First-principles data

Formula & Symmetry & Case & Method & Remark & Result \\
\hline
Cu2ScO4 & C2/c & - & r²SCAN+U & - & mean atomic volume 9.9 Å^3/atom \\
Ag1 Br2 Cs1 & Cmcm & (151) slab & r2SCAN & - & specific surface energy 0.16 J/m^2 \\
Mn2 W1 & P6$_3$/mmc & double counting: fixed, bands: pbesol, kelvin: 600 & PBEsol+DMFT at 600 K with a fixed double counting, paramagnetic & - & DMFT bandgap E$_g$ in the PM phase 0.0 eV; mass enhancement m*/m from DFT+DMFT 1.60; γ$_{DMFT}$ per f.u. 13.5 mJ/(mol K²); largest screened local moment along one axis from paramagnetic DMFT 0.70 μB; largest single-axis instantaneous local moment from dynamical mean-field theory 2.16 μB \\
Cr1 Nb6 O4 & I4mm & - & r2SCAN & - & modulus of rigidity (G) 109 GPa; Young's modulus (Y) 277 GPa \\
Rb3 S2 Se1 & Pbam & - & a fit to the RPA's screening (on r²SCAN's bands) & - & range-separation parameter μ 1.21 Å⁻¹ \\
Mn3Zn2Ge5 & P4/mmm & - & r2SCAN & the magnetic order is undecided & magnetic moment per atom 0.24 Bohr magnetons per atom \\
As1 Cl5 Li8 & C2/m & - & r²SCAN+rVV10 & - & bulk modulus 23 GPa \\
Ba1 Si2 Sr3 & Pmn2$_1$ & - & r²SCAN+rVV10 & - & bulk modulus 31 GPa \\